Computed values

- nickel monoaluminide (Pm-3m), in tension along [111], other stresses relaxed: r2SCAN (remark: past the first instability in r2SCAN) strain perpendicular to both the pulling direction and [1-10] at 30% axial extension -5.7 %
- Si(100)-(2×1), with one Cl on each dimer atom, reaction Cl* + SiH4 → H* + SiH3Cl, 1.18 nm² cell: optB88-vdW//r²SCAN+rVV10 (remark: not checked against measurements) reaction energy from the separated reactants to the separated products 0.04 eV
- silicon dangling bond with two Si neighbors and one O neighbor, near the interface of a HfO2/SiO2 bilayer on Si(001), 0.6 Å into the Si from interface 1, the upper (001) face of Si against SiO2, total charge 0, reaction: Si-H + NH3 → Si-NH2 + H2: r2SCAN (remark: one path at one site in one model; an end point may not be fully relaxed; only H's modes are counted; not checked against measurements) vibrational zero-point term in the forward activation barrier for ¹H -0.084 eV, zero-point vibrational energy (ZPVE) correction to the forward barrier height, deuterium case -0.059 eV, ΔZPE‡_rev (H) 0.051 eV, zero-point correction to the reverse barrier with deuterium 0.036 eV, ΔZPE of reaction for H -0.135 eV, ZPE correction to the reaction energy (D) -0.095 eV
- subsurface interstitial H under the ferromagnetic Ni(111) surface, 2.1 H atoms/nm², most stable site up to 2.15 Å deep: rev-vdW-DF2 H local vibrational mode (LVM) frequency, lowest of three, host frozen 706 cm⁻¹, middle of the three vibrational frequencies of H (host atoms fixed) 853 cm⁻¹, wavenumber ν̃ of the highest of three localised hydrogen vibrations in a static lattice 855 cm⁻¹
- clean (111) surface of bixbyite In2O3, reaction In(Me2amd)2* + H(Me2amd)(g) → In(Me2amd)3* + H* (on O) (Me2amd = N,N'-dimethylacetamidinate) at a top In atom (originally bonded to 5 O), 1.78 nm² cell: rev-vdW-DF2//r²SCAN+rVV10 (remark: not checked against measurements; a state may be metastable) reaction energy of ligand uptake -1.02 eV
- dimolybdenum nitride (I41/amd), vacancy-assisted Si migration, on Mo's site, paired with a vacancy of Mo: PBEsol on r²SCAN geometries (remark: not checked against measurements; the host's order may not be its lowest; the perfect host can distort, which makes this less sure; activation energies built on it missed their lab check) barrier to long-range 3D migration 2.35 eV, energy of the highest solute–vacancy exchange transition state above the lowest-energy solute–vacancy pair 2.35 eV
- non-crystalline In-Ga oxide of metal composition In:Ga = 2:1, O atom (bonded to 1 In and 2 Ga; to 2 In and 2 Ga without the defect; 3.35 Å from the defect) at an O vacancy holding one H (charge -1; as H on metal; the missing O was bonded to 3 In and 1 Ga; nearest metals In at 1.7 Å, Ga at 2.2 Å, In at 2.2 Å, Ga at 2.5 Å and Ga at 3.5 Å): LAK on r²SCAN geometries (remark: such values missed their lab check; a learned potential made the glass; metals trap two of the electrons, and in HSE06 such forms are almost never as stable as charge +1) ¹⁷O NMR quadrupolar coupling parameter C_Q 4.75 MHz
- gaseous RhCp(CO)(py)⁻, doublet, anion of: carbonyl(cyclopentadienyl)(pyridine)rhodium: ωB97X-D3(BJ) center-to-ligand d_min(Rh–C) 1.803 Å, largest Rh–C separation between centre and ligand 2.334 Å, Rh–N interatomic distance 2.051 Å, C–Rh–Cp bond angle 142 °, θ_C-Rh-N 90 °, Cp–Rh–N bond angle 128 °
- geminal-silanol-terminated α-quartz SiO2(0001) (9.7 OH nm⁻²), etch step (*O)2SiF2 + HBr(g) → (*O)SiBrF2 + *OH (HBr breaking the Si-O back bond), 1.44 nm² cell: r²SCAN+rVV10 change in zero-point energy from the adsorbed reactant to the transition state 0.08 eV, change in zero-point energy from the separated reactants to the transition state 0.13 eV, ΔZPE for reactant adsorption 0.05 eV, zero-point vibrational energy (ZPVE) contribution to the reaction energy from isolated reactants to product 0.13 eV
- Cu_Sc substitutional defect at the coincidence-site interface of Al3Sc(111) and TiN(111), the latter Ti-terminated, one solute atom per 0.87 nm², matched at 1:4 surface cells, rotated by 0°, TiN strained by -3.4% and -3.4%: r2SCAN (remark: this method missed its lab check; an idealized interface, with no sites tried inside the TiN; the conductor would break within itself first) solute-induced change in the work of separation per solute atom in the Rice-Wang model, solute on the Al3Sc side after fracture (negative = embrittling) 0.67 eV, change in interfacial work of separation ΔW_sep per area, solute on the Al3Sc side after fracture 0.12 J/m²
- AlI* → Al* + I* on Mo(321): optB88-vdW//rev-vdW-DF2 (remark: the same calculation in rev-vdW-DF2 missed its lab check) Ea from the adsorbed reactant 0.05 eV, transition-state level on the energy profile, with the gas-phase reactant as zero -3.89 eV
- MoH2Cp adsorbed on Mo/Si-terminated tetragonal MoSi2(110): RPBE//rev-vdW-DF2 (remark: the same calculation in rev-vdW-DF2 missed its lab check) E_f [reference phases: Mo(s), CH4(g), H2(g)] 5.51 eV
- gallium aluminum nitride (GaAl7N8) (Cm), Ni_{Al}, an ordered alloy, on the 2a site with 4 N neighbours at a mean 1.90 Å: DD-RSH-CAM (remark: this method missed its lab check on levels) ZPL position for electron capture by a center of charge 0 3.79 eV, lattice reorganization energy λ (e⁻ capture, initial q = 0) 0.83 eV, average phonon energy ⟨ħω⟩ for electron trapping at a defect of charge 0 89 meV, lower-bound estimate of the Huang–Rhys parameter S for electron trapping in charge state 0 9.4, classical ΔEb for nonradiative electron capture at charge 0 2.62 eV, peak emission energy Eem for electron capture at charge 0 (if radiative) 2.95 eV
- fluorinated α-Al2O3(0001), with 5.1 terminal F and 5.1 bridging F per nm²: HSE06 ΔSCF on r²SCAN+rVV10 geometries (remark: its lab check passed, but had no case like this; its calibration, in a metal, may not carry over) interior Al 2p3/2 BE (depth ≈ 6 Å, vs. E_vac, one-point calibration to experiment) 82.72 eV
- clean Si(001)-2×1 terminated by a monolayer of Ge, reaction Ge2H6(g) → GeH3* + GeH3* (dissociative adsorption; the two halves go to facing atoms of two dimer rows) at whichever two nearby dimer atoms give the lowest path (bare Ge and bare Ge), 2.36 nm² cell: rev-vdW-DF2//r²SCAN+rVV10 (remark: r2SCAN+rVV10 missed its lab check on barriers) activation barrier relative to the adsorbed state 0.65 eV, apparent activation energy (TS relative to the separated reactants) 0.09 eV, backward reaction barrier 1.32 eV, overall energy barrier (largest rise from any state to a later one) 0.65 eV
- wurtzite gallium nitride (P63mc), F_{N}–Sn_{Ga} pair, charge +1: r2SCAN (remark: such values missed their lab check, which had only other elements) Ga 2p initial-state CLS (binding-energy scale, perfect-crystal reference) of one atom at a distance of 2.2 Å from the defect centre 1.05 eV, initial-state ΔEB(Ga 2p), defective minus perfect crystal, for a single atom 2.3 Å from the defect centre (lower signed value of 2 site types there) 1.00 eV, Ga 2p BE shift vs. defect-free bulk in the initial-state approximation (single atom 2.3 Å from the defect centre, higher-valued of 2 environments at this distance) 1.07 eV, Ga 2p initial-state CLS (binding-energy scale, perfect-crystal reference) of one atom at a distance of 3.2 Å from the defect centre 0.45 eV, ΔEB(Ga 2p) relative to the perfect crystal (initial state, mean of 3 atoms 4.0 Å from the defect centre) 0.35 eV
- YPdGa2 (Cmcm), r2SCAN structure, axes a < c < b: PBEsol Fermi velocity averaged over the Fermi surface 5.78 ×10⁵ m/s
- a-InGaZnO4 at a low density of 5.53 g/cm³, O atom (of a hydroxyl; neighbours Zn at 2.12 Å (which has 4 O), In at 2.17 Å (5 O), In at 2.21 Å (6 O); H at 0.986 Å; 0.99 Å from the defect) at interstitial H (charge +1; as a hydroxyl; nearest metals In at 2.5 Å, Zn at 2.6 Å, In at 2.6 Å, Zn at 2.7 Å and Ga at 2.9 Å), 1 eV broadening, energy scale calibrated to ZnO's measured peak: r²SCAN with half a core hole (remark: not checked against measurements; a learned potential made the glass; includes a lasting rearrangement of the glass) oxygen K-shell absorption cross-section σ at the spectrum's only peak 1.28 Mb
- gaseous Sn(NMe2)3, name: tris(dimethylamido)tin: ωB97X-D3(BJ) zero-point vibrational energy 6.690 eV
- initially clean bixbyite Y2O3(111) with 1.5 O atoms per nm² each replaced by 2 Cl, 1.94 nm² cell: r²SCAN+rVV10 (remark: from a provisional projection) initial mean ICOHP of intact Y–O backbonds, surface Y later bonded to 1 added Cl -3.77 eV, average Y-O back-bond ICOHP after surface modification (unbroken bonds, surface Y with 1 added Cl) -3.71 eV
- gas-phase DEA channel Mo(CO)2(N2) + e⁻ → Mo(CO)(N2)⁻ + CO: CCSD(T)//ωB97X-D3(BJ) (remark: not checked against measurements; some of this molecule's thresholds have a large triples correction; a ground state's spin is unsure) 0 K thermochemical threshold energy 1.21 eV
- amorphous phase of In-Ga-Zn-O with 1:3:6 cation stoichiometry, Ga atom (neighbours O at 1.86, 1.87 and 1.93 Å; nearest metal Zn at 3.03 Å; 1.75 Å from the defect) with the most spin in its sphere at an O vacancy (charge +1; the missing O was bonded to 2 Ga and 1 Zn; nearest metals Ga at 1.7 Å, Zn at 2.6 Å, Zn at 3.1 Å, Ga at 3.2 Å and Zn at 3.5 Å): LAK on r²SCAN geometries (remark: a learned potential made the glass; this form is never the stable one in HSE06) s-like net spin within the atom's PAW radius 0.171 electrons, α minus β p-electron population in the atom's PAW sphere 0.121 electrons, local d spin magnetization in the PAW sphere -0.003 electrons
- amorphous phase of In-Ga-Zn-O with 4:2:3 cation stoichiometry, O atom (bonded to 1 In and 2 Zn at 1.86 to 2.02 Å), defect-free, quenched sample 4: HSE06 on r²SCAN geometries (remark: such values missed their lab check; a learned potential made the glass) ¹⁷O NMR quadrupolar coupling parameter C_Q 5.21 MHz
- pristine Ru(0001), (2,4-dimethylpentadienyl)(ethylcyclopentadienyl)ruthenium adsorbed, 1.01 nm² cell: rev-vdW-DF2//r²SCAN+rVV10 (remark: this method missed its lab check on desorption; crowded by its periodic images; the adsorbed molecule has a nearly broken bond) molecular adsorption energy (negative if bound) -2.71 eV